Calculated properties

Crystal; Space group; Case; Method; Remark; Result
cubic Y2O3; Ia-3; N on O's site; r2SCAN; -; "shortest N–O separation, defect charge +3 1.28 Å; off-center distance of the N dopant, charge state +3 1.08 Å; shortest N–O separation, defect charge +2 1.38 Å; off-center distance of the N dopant, charge state +2 0.95 Å"
one In atom on free-standing pristine monolayer 1T-HfSe2; -; -; HSE06+rVV10 on r2SCAN+rVV10 geometries; "not checked against measurements; may not be converged"; penetration barrier through the sheet from the landing site 4.64 eV
dissociation of adsorbed O3 into adsorbed O2 and O on Ir(111); -; -; RPBE//rev-vdW-DF2; not checked against measurements; reaction energy at infinite separation of the adsorbed species -2.12 eV
defect complex V_In + 3 H near the heterointerface of an amorphous HfO2 film on amorphous In3GaZn2O8; -; 3.2 angstroms inside the In3GaZn2O8 (amorphous) from interface 1; HISS; "one site in one model; shallow levels aren't counted"; "stable charge state at the VBM of amorphous In3GaZn2O8 2 e; stable charge state with the Fermi level at the conduction band minimum of a-In3GaZn2O8 0.00 e"